Computed values

| crystal | symmetry | functional | result |
|---|---|---|---|
| In2SbTe | P4/mmm | r²SCAN+rVV10 | share of sunlight that a flat surface absorbs 39 %; plasmonic quality −ε1/ε2 at 800 nm 0.00 |
| Tl$_5$Se$_2$Cl | P4/ncc | r²SCAN+rVV10 | density 8.61 g/cm³; energy above competing phases -12 meV/atom; cohesive energy 2.94 eV/atom |